Calculations on the (001) surface plane of Ag₂STe₂ [C2/m] (outermost layer S, subsurface Ag) with r²SCAN+rVV10 yield a workfunction of 5.07 eV.

With r²SCAN+rVV10 with HSE06 band edges, we obtain for a Cs vacancy defect in CsPo₂Sb [P2₁/c] a (1+/1-) level relative to the valence band maximum of 0.37 eV and a (1+/1-) level's depth below the conduction band minimum of 0.38 eV.

With HSE06, we obtain for O vacancy in NaGaO2 [Pna21] (site 4a at 0.04 0.59 0.36) (remark: further charges may be stable) a (2+/0) level relative to the valence band maximum of 2.23 eV and a (2+/0) level's depth below the conduction band minimum of 2.43 eV.

Calculations on the (011) surface plane of C₁₄H₁₂CdN₈S₂ [P1̄] (outermost layer S (out of CS), subsurface C (out of CH), N (out of HN), Cd, HN, CH, H, CS and H and, on the other side, outermost layer H (out of HN), subsurface H (out of CH), H, C (out of CS) and H) with r²SCAN+rVV10 yield an average surface energy of 0.19 J/m2 and a mean surface stress (f_xx + f_yy)/2 (tension positive) of 0.2 N/m.

With r²SCAN+rVV10 with HSE06 band edges, we obtain for a Nd-for-Hg substitution in ordered Hg₀.₅Zn₀.₅Te [P4̄m2] (growth conditions most conducive to defect formation) a formation energy (charge +1, Fermi level at VBM) of 1.16 eV, a formation energy (charge 0, Fermi level at VBM) of 2.13 eV and a formation energy (charge -1, Fermi level at VBM) of 3.46 eV.

Calculations on the (112̄0) surface plane of Mn₁₂P₇Sm₂ [P6̄] (outermost layer Sm (out of Sm₂P), subsurface P) with r²SCAN yield a workfunction of 3.03 eV.

Calculations on Br₈Pu₃Sr [R3̄m] with r²SCAN+rVV10 yield a volume per atom of 34.5 Å^3/atom.

With HSE06, we obtain for the (100) surface plane of pyrite-type MnSe₂ [Pa3̄] (outermost layer Se, subsurface Mn, from the bulk band edges) an electron affinity (EA) of 3.75 eV.